Computed values

Formula & System & Method & Remark & Height of the L valley above the bottom of the conduction band in the pure host [eV] & Conduction valley shift (E$_{L}$ − E$_{c}$)_doped − (E$_{L}$ − E$_{c}$)_undoped [eV] \\
\hline
GaAs (F-43m) with Hf on 3.12% of the Ga sites (6.9×10²⁰ cm⁻³) & periodic array of neutral dopants, at the undoped r2SCAN lattice, no spin-orbit coupling & TASK on r2SCAN geometries & not checked against measurements & 0.337 & -0.006 \\